Calculated properties

With DFT-r2SCAN, we obtain for orthorhombic Ge2HfN5Y in Pnma, no. 62 a formation energy from the elements of -0.95 eV per atom.